Relaxed structures from a DFT study of the gas-phase protolysis WH(O)F3 + H2 → WH2(O)F2 + HF

They can include metastable forms and fragments. Learned potentials proposed many of the starting structures.

The products' complex (3 F, 3 H, 1 O and 1 W atoms, singlet), relaxed in ωB97X-D3(BJ):
8
pbc="F F F"
W 0.157 -0.566 0.434
F 1.873 -0.486 -0.31
F 0.051 1.355 -1.295
F -1.054 -0.963 -0.97
H 0.663 0.779 1.324
O 0.062 -1.668 1.685
H -0.677 1.065 -1.808
H -1.075 0.485 0.938
